Computed values

We ran r²SCAN, calibrated on TaNb2VIr4Ge4 in Pmm2 (element: Ir) and found that its Mossbauer isomer shift (IS) of Ir-193 is 1.29 mm/s.